Formula; Space group; Method; Volume [Å³/atom]
CsKTi2O12I2; C2; SevenNet-l3i5 (machine-learned potential); 17.2
Hf4C3; R-3m; DFT-r2SCAN; 14.2
CuAg2O; C2/m; BEEF-vdW; 14.7
Ba2Ca2Bi2S; Fmmm; PET-OMAD-S (machine-learned potential); 35.4
CdMgO2; P1; MACE-MPA-0 (machine-learned potential); 14.4
GeSnO4; P21/c; DFT-r2SCAN; 10.7
NbNi2Zn3; P4/mmm; PET-OMat-S (machine-learned potential); 13.4
Nb2PdS4; P-1; DFT-r2SCAN; 17.7